Calculated properties

* BaLaPd2P2 (space group P-3m1), at 3 GPa: optB86b-vdW electronic density of states near the Fermi level (within about 0.2 eV) 0.268 states/eV per atom
* rhombohedral AlGa₃BP₅ (space group R3m): hybrid DFT (HSE06) calculated min. direct gap 1.546 eV
* Na2AcYS4 (space group P2/m): MS-PBEl hole effective mass (harmonic mean over directions) 0.806 m_e
* tetragonal GaLi₃I₄ (space group I4/mmm): DFT (LDA) hole effective mass (harmonic mean over directions) 0.194 m_e, G_Hill 14.56 GPa, modulus of elasticity (Hill average) 36.55 GPa, single-crystal elastic constant C11 54.57 GPa, single-crystal elastic constant C12 7.43 GPa, single-crystal elastic constant C13 10.96 GPa